Computed values

InNi (P6/mmm) (on the lattice of CuIn) was studied in r²SCAN, where its DOS within ~0.2 eV of E$_F$ equals 0.501 states/eV per atom, its largest on-site spin moment equals 0.000 Bohr magnetons, its Drude plasma energy ħω_p averaged over directions equals 4.879 eV, its in-plane Drude plasma frequency equals 2.724 eV, its Drude ħω_p (c-axis component) equals 7.521 eV and its direction-averaged resistivity scaling figure of merit (ρ$_{0λ}$) equals 14.33 10⁻¹⁶ Ω m². BaSr$_4$ (R$\bar{3}$m) was studied in GGA-PBEsol, where its DOS within ~0.2 eV of E$_F$ equals 1.230 states/eV per atom, its Drude plasma energy ħω_p averaged over directions equals 2.143 eV, its in-plane Drude plasma frequency equals 2.162 eV, its Drude ħω_p (c-axis component) equals 2.105 eV, its direction-averaged resistivity scaling figure of merit (ρ$_{0λ}$) equals 33.84 10⁻¹⁶ Ω m² and its ρλ figure of merit for basal-plane transport equals 33.49 10⁻¹⁶ Ω m².